Ge(100)-(2×1), with one H on each dimer atom, surface Ge atom (bonded to H and 2 Ge, and to O of the adsorbate; level with the adsorbate-free surface's top heavy atom) beside reacted RuO4 (split into GeHO3Ru (with GeH from the slab, on Ge) and O (on Ge)), coverage 0.78 per nm²; r2SCAN ΔSCF on r2SCAN+rVV10 geometries (remark: its lab check passed, but had no case like this; a 3p hole stands in for the 3d one; other products may be lower); BE(Ge 3d5/2) relative to E$_{vac}$ of the surface prior to adsorption (single-line experimental calibration) 34.17 eV; ΔBE(Ge 3d5/2) vs. the substrate peak 0.51 eV; Ge 3d5/2 XPS shift due to initial-state effects, measured from the substrate's own peak 0.09 eV; final-state (screening) contribution to the Ge 3d5/2 binding energy shift from the substrate line 0.42 eV